Simulation summary

zirconium rhodium nitride (Zr4RhN2) (space group Cmcm) was studied in r2SCAN, where its optical reflectivity R at 450 nm equals 40 %, its optical reflectivity R at 550 nm equals 49 %, its optical reflectivity R at 633 nm equals 55 % and its optical reflectivity R at 650 nm equals 57 %.
the Mn-Fe-Ga compound Mn2FeGa (space group Fm-3m) was studied in r2SCAN, where its optical reflectivity R at 450 nm equals 46 %, its optical reflectivity R at 550 nm equals 51 %, its optical reflectivity R at 633 nm equals 53 % and its optical reflectivity R at 650 nm equals 54 %.
the Fe-Ni compound Fe3Ni5 (space group Cmmm) was studied in r2SCAN, where its optical reflectivity R at 450 nm equals 62 %, its optical reflectivity R at 550 nm equals 64 %, its optical reflectivity R at 633 nm equals 64 % and its optical reflectivity R at 650 nm equals 64 %.
Ga4Al3 (space group C2/m) was studied in r2SCAN, where its optical reflectivity R at 450 nm equals 90 %, its optical reflectivity R at 550 nm equals 90 %, its optical reflectivity R at 633 nm equals 90 % and its optical reflectivity R at 650 nm equals 89 %.
Within r2SCAN, the V-Mo compound V3Mo8 (space group C2/m) is found to have an optical reflectivity R at 450 nm of 58 %, an optical reflectivity R at 550 nm of 59 %, an optical reflectivity R at 633 nm of 59 % and an optical reflectivity R at 650 nm of 60 %.
RhAgZn2 (space group P4/mmm) was studied in r2SCAN, where its optical reflectivity R at 450 nm equals 48 %, its optical reflectivity R at 550 nm equals 48 %, its optical reflectivity R at 633 nm equals 47 % and its optical reflectivity R at 650 nm equals 47 %.
Within r2SCAN, Y2Au2Pb (space group P42/mnm) is found to have an optical reflectivity R at 450 nm of 57 %, an optical reflectivity R at 550 nm of 64 %, an optical reflectivity R at 633 nm of 65 % and an optical reflectivity R at 650 nm of 65 %.
Within r2SCAN, scandium zirconium silver oxide (Sc2ZrAgO) (space group P4/mmm) is found to have an optical reflectivity R at 450 nm of 56 %, an optical reflectivity R at 550 nm of 53 %, an optical reflectivity R at 633 nm of 51 % and an optical reflectivity R at 650 nm of 52 %.
Within r2SCAN, the Sr-Zn-In-Sn compound SrZn2InSn (space group I4mm) is found to have an optical reflectivity R at 450 nm of 59 %, an optical reflectivity R at 550 nm of 58 %, an optical reflectivity R at 633 nm of 54 % and an optical reflectivity R at 650 nm of 53 %.
Within r2SCAN, lanthanum magnesium platinum phosphide (La2MgPt3P4) (space group P-4m2) is found to have an optical reflectivity R at 450 nm of 43 %, an optical reflectivity R at 550 nm of 42 %, an optical reflectivity R at 633 nm of 42 % and an optical reflectivity R at 650 nm of 42 %.
the Mg-In-Ga compound MgIn2Ga3 (space group C2/c) was studied in r2SCAN, where its optical reflectivity R at 450 nm equals 88 %, its optical reflectivity R at 550 nm equals 87 %, its optical reflectivity R at 633 nm equals 86 % and its optical reflectivity R at 650 nm equals 86 %.
ScFe6Ge6 (space group P6/mmm) was studied in r2SCAN, where its optical reflectivity R at 450 nm equals 45 %, its optical reflectivity R at 550 nm equals 52 %, its optical reflectivity R at 633 nm equals 53 % and its optical reflectivity R at 650 nm equals 53 %.
Zr4SiC2 (space group Cmcm) was studied in r2SCAN, where its optical reflectivity R at 450 nm equals 44 %, its optical reflectivity R at 550 nm equals 45 %, its optical reflectivity R at 633 nm equals 43 % and its optical reflectivity R at 650 nm equals 43 %.
Within r2SCAN, Ni6GeB2 (space group Immm) is found to have an optical reflectivity R at 450 nm of 51 %, an optical reflectivity R at 550 nm of 58 %, an optical reflectivity R at 633 nm of 60 % and an optical reflectivity R at 650 nm of 60 %.
Within r2SCAN, the Fe-Ag-Zn compound FeAgZn2 (space group P4/mmm) is found to have an optical reflectivity R at 450 nm of 53 %, an optical reflectivity R at 550 nm of 66 %, an optical reflectivity R at 633 nm of 62 % and an optical reflectivity R at 650 nm of 61 %.
Cu5Al2Si (space group I4/mmm) was studied in r2SCAN, where its optical reflectivity R at 450 nm equals 55 %, its optical reflectivity R at 550 nm equals 70 %, its optical reflectivity R at 633 nm equals 75 % and its optical reflectivity R at 650 nm equals 75 %.
Ag5Se2F2 (space group C2/m) was studied in r2SCAN, where its optical reflectivity R at 450 nm equals 29 %, its optical reflectivity R at 550 nm equals 25 %, its optical reflectivity R at 633 nm equals 17 % and its optical reflectivity R at 650 nm equals 16 %.
the Y-Ir-Pd-In compound YIrPdIn (space group F-43m) was studied in r2SCAN, where its optical reflectivity R at 450 nm equals 44 %, its optical reflectivity R at 550 nm equals 42 %, its optical reflectivity R at 633 nm equals 52 % and its optical reflectivity R at 650 nm equals 55 %.
Within r2SCAN, the Ti-Ta-Al compound Ti4TaAl3 (space group P4/mmm) is found to have an optical reflectivity R at 450 nm of 53 %, an optical reflectivity R at 550 nm of 56 %, an optical reflectivity R at 633 nm of 55 % and an optical reflectivity R at 650 nm of 55 %.
the Ti-Ta-Co compound Ti5TaCo4 (space group P4/mmm) was studied in r2SCAN, where its optical reflectivity R at 450 nm equals 54 %, its optical reflectivity R at 550 nm equals 50 %, its optical reflectivity R at 633 nm equals 50 % and its optical reflectivity R at 650 nm equals 49 %.
the Mg-Ag-Ga compound Mg2Ag3Ga2 (space group C2/m) was studied in r2SCAN, where its optical reflectivity R at 450 nm equals 66 %, its optical reflectivity R at 550 nm equals 62 %, its optical reflectivity R at 633 nm equals 60 % and its optical reflectivity R at 650 nm equals 60 %.
Ta6NbIr (space group Cmmm) was studied in r2SCAN, where its optical reflectivity R at 450 nm equals 57 %, its optical reflectivity R at 550 nm equals 60 %, its optical reflectivity R at 633 nm equals 62 % and its optical reflectivity R at 650 nm equals 63 %.
Within r2SCAN, ordered Pd3In0.75Al0.25 (space group P4/mmm) is found to have an optical reflectivity R at 450 nm of 59 %, an optical reflectivity R at 550 nm of 68 %, an optical reflectivity R at 633 nm of 67 % and an optical reflectivity R at 650 nm of 66 %.
Within r2SCAN, yttrium carbide (Y4C) (space group P-3m1) is found to have an optical reflectivity R at 450 nm of 39 %, an optical reflectivity R at 550 nm of 44 %, an optical reflectivity R at 633 nm of 45 % and an optical reflectivity R at 650 nm of 45 %.